First-principles data

Compound; Symmetry; Functional; Remark; Cell volume per atom [A^3/atom]
As2InN2Sb3; P3m1, no. 156; DFT (LDA); doubtful: it relaxed to a cell whose proportions differ from the given one's by over 8%; 24